DFT results

According to scalar-relativistic LDA, a two-atom system of uncharged Sc and Fe in free space (lowest electronic state found, classical scattering by the repulsive part of the potential, by centre-of-mass energy) (remark: not checked against measurements) has an elastic momentum-transfer cross section Qm at 100 eV of 2.78 Å², an elastic momentum-transfer cross section Qm at 300 eV of 1.76 Å², an elastic momentum-transfer cross section Qm at 1000 eV of 0.980 Å² and an elastic momentum-transfer cross section Qm at 3000 eV of 0.484 Å².
At the PBE0-D3(BJ)//ωB97X-D3(BJ) level, the CuCl⁺ + H + 2e⁻ channel in electron ionization of gaseous CuHCl (remark: not checked against measurements) shows a thermochemical reaction threshold ΔE(0 K) of 11.42 eV.
According to harmonic transition-state theory on r2SCAN+rVV10//rev-vdW-DF2, CH₃CHCH* dissociation to CH₂CHCH* + H* on Ni-terminated δ-Ni₂Si(100) (cell axes ordered b < a < c) (remark: the same calculation in rev-vdW-DF2 missed its lab check on barriers) has a log10 k_fwd (s⁻¹) at 200 °C of 5.4, a log10 k_fwd (s⁻¹) at 300 °C of 6.6, a log10 k_fwd (s⁻¹) at 400 °C of 7.4 and a log10(k_rev/s⁻¹) at 300 °C, per site at unit coverages of 9.0.
According to DFT-r2SCAN, interstitial O in a metal/insulator/metal stack of amorphous Al₂O₃ between Mo(110) electrodes, with 6.2 more O per nm² (1.1 Å from the electrode's outer plane at interface 2, 8.9×10¹³ per cm²) (remark: one site in one model; not checked against measurements) has a formation energy with EF at the electrode Fermi level, relative to O₂ molecules of -4.11 eV.